Task: estimate the HSE06 result for AuAlTe2 (I-42d).
Answer: calculated band gap 1.15 eV

Q: What does HISS give for Ni2GeO4 (Fd-3m)?
A: The net magnetization is 0.57 μ_B/atom.